First-principles data

magnesium manganese telluride Mg3MnTe4 (No. 31) by r2SCAN+rVV10 => rms vibrational amplitude of magnesium along a single axis at T = 298 K 0.145 Å, rms vibrational amplitude of manganese along a single axis at T = 298 K 0.141 Å, rms vibrational amplitude of tellurium along a single axis at T = 298 K 0.132 Å
Li2MgGeO4 (lithium magnesium germanate) (No. 31) by DFT-r2SCAN => rms vibrational amplitude of lithium along a single axis at T = 298 K 0.101 Å, rms vibrational amplitude of magnesium along a single axis at T = 298 K 0.082 Å, rms vibrational amplitude of germanium along a single axis at T = 298 K 0.069 Å, rms vibrational amplitude of oxygen along a single axis at T = 298 K 0.083 Å
Ba9Ge4O (No. 87) by DFT-r2SCAN => rms vibrational amplitude of barium along a single axis at T = 298 K 0.150 Å, rms vibrational amplitude of germanium along a single axis at T = 298 K 0.127 Å, rms vibrational amplitude of oxygen along a single axis at T = 298 K 0.121 Å
Ba4SbAsO (No. 107) by r2SCAN+rVV10 => rms vibrational amplitude of barium along a single axis at T = 298 K 0.134 Å, rms vibrational amplitude of antimony along a single axis at T = 298 K 0.111 Å, rms vibrational amplitude of arsenic along a single axis at T = 298 K 0.116 Å, rms vibrational amplitude of oxygen along a single axis at T = 298 K 0.112 Å
Ga2Se2S (Cc) by DFT-r2SCAN => rms vibrational amplitude of gallium along a single axis at T = 298 K 0.107 Å, rms vibrational amplitude of selenium along a single axis at T = 298 K 0.116 Å, rms vibrational amplitude of sulfur along a single axis at T = 298 K 0.105 Å
sodium chromium chloride Na3CrCl6 (No. 163) by r2SCAN+U => rms vibrational amplitude of sodium along a single axis at T = 298 K 0.163 Å, rms vibrational amplitude of chromium along a single axis at T = 298 K 0.126 Å, rms vibrational amplitude of chlorine along a single axis at T = 298 K 0.158 Å
wurtz-stannite FeCu2SiS4 by DFT-r2SCAN => rms vibrational amplitude of copper along a single axis at T = 298 K 0.117 Å, rms vibrational amplitude of iron along a single axis at T = 298 K 0.103 Å, rms vibrational amplitude of silicon along a single axis at T = 298 K 0.084 Å, rms vibrational amplitude of sulfur along a single axis at T = 298 K 0.091 Å
double perovskite RuNiY2O6 by r2SCAN+U => rms vibrational amplitude of yttrium along a single axis at T = 298 K 0.069 Å, rms vibrational amplitude of nickel along a single axis at T = 298 K 0.064 Å, rms vibrational amplitude of ruthenium along a single axis at T = 298 K 0.055 Å, rms vibrational amplitude of oxygen along a single axis at T = 298 K 0.077 Å
CdCu2SiS4 (No. 31) by DFT-r2SCAN => rms vibrational amplitude of copper along a single axis at T = 298 K 0.124 Å, rms vibrational amplitude of cadmium along a single axis at T = 298 K 0.120 Å, rms vibrational amplitude of silicon along a single axis at T = 298 K 0.085 Å, rms vibrational amplitude of sulfur along a single axis at T = 298 K 0.095 Å
pyrite-type platinum diphosphide by DFT-r2SCAN => rms vibrational amplitude of platinum along a single axis at T = 298 K 0.047 Å, rms vibrational amplitude of phosphorus along a single axis at T = 298 K 0.055 Å
barium phosphide BaP8 (No. 2) by DFT-r2SCAN => rms vibrational amplitude of barium along a single axis at T = 298 K 0.108 Å, rms vibrational amplitude of phosphorus along a single axis at T = 298 K 0.097 Å
Cs2V2O6·H2O (Pbcm) by DFT-r2SCAN => rms vibrational amplitude of cesium along a single axis at T = 298 K 0.173 Å, rms vibrational amplitude of vanadium along a single axis at T = 298 K 0.138 Å, rms vibrational amplitude of oxygen along a single axis at T = 298 K 0.182 Å, rms vibrational amplitude of hydrogen along a single axis at T = 298 K 0.216 Å
AgMg2F5 (Cmcm) by DFT-r2SCAN => rms vibrational amplitude of silver along a single axis at T = 298 K 0.128 Å, rms vibrational amplitude of magnesium along a single axis at T = 298 K 0.088 Å, rms vibrational amplitude of fluorine along a single axis at T = 298 K 0.111 Å
Mg3Al14O24 (Cm) by DFT-r2SCAN => rms vibrational amplitude of magnesium along a single axis at T = 298 K 0.064 Å, rms vibrational amplitude of aluminum along a single axis at T = 298 K 0.058 Å, rms vibrational amplitude of oxygen along a single axis at T = 298 K 0.063 Å
Ni7Zn6Ge2 (Fd-3m) by DFT-r2SCAN => rms vibrational amplitude of nickel along a single axis at T = 298 K 0.087 Å, rms vibrational amplitude of zinc along a single axis at T = 298 K 0.084 Å, rms vibrational amplitude of germanium along a single axis at T = 298 K 0.083 Å
NbIrS4 (Pmn21) by r2SCAN+rVV10 => rms vibrational amplitude of iridium along a single axis at T = 298 K 0.067 Å, rms vibrational amplitude of niobium along a single axis at T = 298 K 0.080 Å, rms vibrational amplitude of sulfur along a single axis at T = 298 K 0.081 Å
monoclinic potassium chlorate by DFT-r2SCAN => rms vibrational amplitude of potassium along a single axis at T = 298 K 0.156 Å, rms vibrational amplitude of chlorine along a single axis at T = 298 K 0.150 Å, rms vibrational amplitude of oxygen along a single axis at T = 298 K 0.186 Å
bismuth nickel tantalum oxide BiNiTaO6 (No. 102) by r2SCAN+U => rms vibrational amplitude of bismuth along a single axis at T = 298 K 0.062 Å, rms vibrational amplitude of nickel along a single axis at T = 298 K 0.067 Å, rms vibrational amplitude of tantalum along a single axis at T = 298 K 0.064 Å, rms vibrational amplitude of oxygen along a single axis at T = 298 K 0.080 Å
potassium barium iron oxide KBaFeO3 (No. 64) by r2SCAN+U => rms vibrational amplitude of potassium along a single axis at T = 298 K 0.139 Å, rms vibrational amplitude of barium along a single axis at T = 298 K 0.098 Å, rms vibrational amplitude of iron along a single axis at T = 298 K 0.085 Å, rms vibrational amplitude of oxygen along a single axis at T = 298 K 0.124 Å
Tb2S3 (terbium(III) sulfide) (No. 62) by DFT-r2SCAN => rms vibrational amplitude of terbium along a single axis at T = 298 K 0.080 Å, rms vibrational amplitude of sulfur along a single axis at T = 298 K 0.083 Å
Ba7Fe(BO3)6 (R-3) by r2SCAN+U => rms vibrational amplitude of barium along a single axis at T = 298 K 0.103 Å, rms vibrational amplitude of iron along a single axis at T = 298 K 0.083 Å, rms vibrational amplitude of boron along a single axis at T = 298 K 0.092 Å, rms vibrational amplitude of oxygen along a single axis at T = 298 K 0.110 Å
titanium tin oxide TiSn2O6 (No. 136) by DFT-r2SCAN => rms vibrational amplitude of titanium along a single axis at T = 298 K 0.063 Å, rms vibrational amplitude of tin along a single axis at T = 298 K 0.056 Å, rms vibrational amplitude of oxygen along a single axis at T = 298 K 0.072 Å
cesium iron oxide Cs4FeO3 (No. 2) by r2SCAN+U+rVV10 => rms vibrational amplitude of cesium along a single axis at T = 298 K 0.149 Å, rms vibrational amplitude of iron along a single axis at T = 298 K 0.120 Å, rms vibrational amplitude of oxygen along a single axis at T = 298 K 0.165 Å
GaCu2TbSr2O7 (No. 46) by DFT-r2SCAN => rms vibrational amplitude of strontium along a single axis at T = 298 K 0.087 Å, rms vibrational amplitude of terbium along a single axis at T = 298 K 0.068 Å, rms vibrational amplitude of copper along a single axis at T = 298 K 0.072 Å, rms vibrational amplitude of gallium along a single axis at T = 298 K 0.074 Å, rms vibrational amplitude of oxygen along a single axis at T = 298 K 0.089 Å
Bi3Te2S (P-3m1) by r2SCAN+rVV10 => rms vibrational amplitude of bismuth along a single axis at T = 298 K 0.126 Å, rms vibrational amplitude of tellurium along a single axis at T = 298 K 0.105 Å, rms vibrational amplitude of sulfur along a single axis at T = 298 K 0.115 Å
magnesium zinc selenide MgZn3Se4 (No. 215) by DFT-r2SCAN => rms vibrational amplitude of magnesium along a single axis at T = 298 K 0.115 Å, rms vibrational amplitude of zinc along a single axis at T = 298 K 0.117 Å, rms vibrational amplitude of selenium along a single axis at T = 298 K 0.102 Å
CaAl2Si2O8 (P-3c1) by DFT-r2SCAN => rms vibrational amplitude of calcium along a single axis at T = 298 K 0.085 Å, rms vibrational amplitude of aluminum along a single axis at T = 298 K 0.070 Å, rms vibrational amplitude of silicon along a single axis at T = 298 K 0.068 Å, rms vibrational amplitude of oxygen along a single axis at T = 298 K 0.087 Å
magnesium zirconium nitride MgZr3N4 (No. 139) by DFT-r2SCAN => rms vibrational amplitude of magnesium along a single axis at T = 298 K 0.068 Å, rms vibrational amplitude of zirconium along a single axis at T = 298 K 0.052 Å, rms vibrational amplitude of nitrogen along a single axis at T = 298 K 0.060 Å
Sr2Pd2In intermetallic (No. 15) by DFT-r2SCAN => rms vibrational amplitude of strontium along a single axis at T = 298 K 0.110 Å, rms vibrational amplitude of palladium along a single axis at T = 298 K 0.111 Å, rms vibrational amplitude of indium along a single axis at T = 298 K 0.102 Å
tetragonal barium peroxide by DFT-r2SCAN => rms vibrational amplitude of barium along a single axis at T = 298 K 0.087 Å, rms vibrational amplitude of oxygen along a single axis at T = 298 K 0.111 Å
terbium manganese carbide Tb3Mn2C6 (No. 176) by DFT-r2SCAN => rms vibrational amplitude of terbium along a single axis at T = 298 K 0.069 Å, rms vibrational amplitude of manganese along a single axis at T = 298 K 0.066 Å, rms vibrational amplitude of carbon along a single axis at T = 298 K 0.077 Å
Li3TaO4 (lithium orthotantalate) (No. 13) by DFT-r2SCAN => rms vibrational amplitude of lithium along a single axis at T = 298 K 0.121 Å, rms vibrational amplitude of tantalum along a single axis at T = 298 K 0.063 Å, rms vibrational amplitude of oxygen along a single axis at T = 298 K 0.078 Å